Q: What does PBE+D3(BJ) give for TiS2 [P-3m1] (+1.5% biaxial strain in the (0001) plane, other dimensions held) (remark: without LO-TO splitting)?
A: The ω_max(Γ) is 368 1/cm.

Q: What does PET-OMat-S (machine-learned potential) give for BaPd2PAs [P4mm] (remark: without LO-TO splitting)?
A: The ω_max(Γ) is 265 1/cm.

Q: What does DFT (PBE) give for nickeline (NiAs) [P63/mmc] (under biaxial strain of -1% in the (0001) plane) (remark: without LO-TO splitting)?
A: The ω_max(Γ) is 274 1/cm.

Q: What does DFT (PBEsol) give for In2GaAlO6 [P-6m2] (+0.75% strain applied along the [0001] axis) (remark: without LO-TO splitting)?
A: The ω_max(Γ) is 705 1/cm.

Task: estimate the PET-OMat-S (machine-learned potential) result for PbGe [F-43m] (remark: without LO-TO splitting).
Answer: ω_max(Γ) 172 1/cm

Task: estimate the DFT (r2SCAN) result for a 2D sheet of Sb2Se2Te (under an in-plane biaxial strain of -3%) (remark: without LO-TO splitting).
Answer: ω_max(Γ) 214 1/cm

Task: estimate the GFN1-xTB (tight binding) result for HfSi5C6 [P3m1] (remark: without LO-TO splitting).
Answer: ω_max(Γ) 859 1/cm

Q: What does DFT (r2SCAN) give for Cd2SSe [P63mc] (remark: without LO-TO splitting)?
A: The ω_max(Γ) is 290 1/cm.

Q: What does DFT-LDA give for InBN2 [P3m1] (remark: without LO-TO splitting)?
A: The ω_max(Γ) is 1155 1/cm.

Q: What does DFT (r2SCAN) give for Sc3AlN4 [P-43m] (remark: without LO-TO splitting)?
A: The ω_max(Γ) is 639 1/cm.

Task: estimate the SevenNet-l3i5 (machine-learned potential) result for CaLaPd4As4 [C2/m] (remark: without LO-TO splitting).
Answer: ω_max(Γ) 232 1/cm

Task: estimate the DFT (PBEsol) result for BaSnTi2O6 [P4/mmm] (remark: without LO-TO splitting).
Answer: ω_max(Γ) 699 1/cm